hydroxylated monoclinic HfO2(-111), with 2.3 terminal OH and 2.3 bridging OH per nm², C atom (bonded to 3 H and Si; one of 3 alike) of intact adsorbed SiMe3F, coverage 0.76 per nm² by r²SCAN ΔSCF on r²SCAN+rVV10 geometries (remark: its lab check passed, but had no case like this; at best metastable, as a reacted form is lower) → C 1s binding energy (referenced to the vacuum level of the adsorbate-free surface, calibrated to one measured line) 290.04 eV
α-cristobalite SiO2(101) with 4.9 single silanols per nm², C atom (in a molecule with no bond to the surface; bonded to 2 H, C and P; one of 3 alike) of intact adsorbed PEt3, coverage 0.61 per nm² by PBEsol ΔSCF on r²SCAN+rVV10 geometries (remark: its lab check passed, but had no case like this) → C 1s binding energy (referenced to the vacuum level of the adsorbate-free surface, calibrated to one measured line) 290.35 eV
surface-hydroxylated (0001) α-Al2O3 (areal density of bridging OH = 15.3 nm⁻²), C atom (bonded to H and 2 C; one of 7 alike) of intact adsorbed MgCp2, coverage 0.73 per nm² by r²SCAN ΔSCF on r²SCAN+rVV10 geometries (remark: its lab check passed, but had no case like this; partly dissociated, with a bond stretched by over 18%) → C 1s binding energy (referenced to the vacuum level of the adsorbate-free surface, calibrated to one measured line) 286.93 eV